Simulation summary

According to DFT-PBEsol, In3Ga5P6As2 (R3m) has a calculated smallest valence-to-conduction band gap at the same k-point of 0.231 eV.
According to HSE06+BSE, Ba1 Br6 La1 Na1 (P3) (biaxially strained by +1% in the (0001) plane) (remark: doubtful) has a lowest direct exciton binding energy of 0.980 eV, a lowest bright exciton energy of 4.332 eV and a real part of the complex refractive index at 589 nm with excitonic effects of 2.047.
At the DFT-HSE06 level, Cs3 H1 O4 S1 (P-43m) (uniaxial strain ∥ [111]: -1%) shows a calculated bandgap energy of 3.86 eV.
At the HSE06+D3 level, C4H3OsO4P (Cc) shows a calculated bandgap energy of 4.22 eV.
At the DFT (LDA) level, Bi2 Zr1 (Pnma) shows a density of states within about 0.4 eV of the Fermi energy of 0.384 states/eV per atom.
According to MACE-MPA-0 (machine-learned potential), Al1 Co1 Mn2 (F-43m) ((110) biaxial strain, ε∥ = +1.5%, ε⊥ = 0) has a strain energy per atom of 4.974 meV atom⁻¹ and a half-trace of the in-plane stress tensor (compression negative) of 4.382 GPa.
At the MS-B86bl level, Ag4CuAuBi2Te8 (I-4m2) (remark: doubtful: it includes the strain energy of another functional's geometry) shows a ΔEf of 0.01 eV atom⁻¹.
According to DFT-r2SCAN, wurtz-stannite MgCu2SiSe4 (biaxially strained by +3% in the (010) plane) has an average electron effective mass of 0.16 m_e.
According to DFT-HSE06, ordered Hf2Fe2IrRhAl0.5In1.5 (Fmm2) has a ΔEf of -0.43 eV atom⁻¹.
According to DFT-r2SCAN, beta′-TaRu (remark: doubtful: two programs disagree under PBEsol) has an optical extinction coefficient at a wavelength of 193 nm of 3.330.
At the DFT (LDA) level, Ta2Pd2AlIn (P-4m2) shows a Hill shear modulus of 71.13 GPa, an E_Hill of 187.6 GPa, a second-order elastic constant C11 of 274.8 GPa, a second-order elastic constant C12 of 108.4 GPa and a second-order elastic constant C13 of 133.9 GPa.
According to DFT-HSE06, Au1 La1 O2 (Pnnm) (biaxially strained by +1.5% in the (010) plane) has a calculated bandgap energy of 3.49 eV.